Computed values

formula & symmetry & case & method & ionization energy [eV] \\
\hline
CdHg4Te5 & I-4m2 & (100) surface, 9.4 Å film & PBEsol+D3 & 5.09 \\